Simulation summary

| formula | system | functional | remark | Ti 2p3/2 core-level shift with respect to the substrate line [eV] | Ti 2p3/2 initial-state shift vs. the substrate line [eV] | final-state contribution to the Ti 2p3/2 core-level shift relative to the substrate peak [eV] |
|---|---|---|---|---|---|---|
| clean TiN(100) | surface Ti atom (bonded to 5 N, and to O of the adsorbate; 0.1 Å below the adsorbate-free surface's top heavy atom) beside intact adsorbed AlMe2(OiPr), surface concentration Γ = 0.86 nm⁻² | r2SCAN ΔSCF on r2SCAN+rVV10 geometries | its lab check passed, but had no case like this | 0.20 | 0.28 | -0.08 |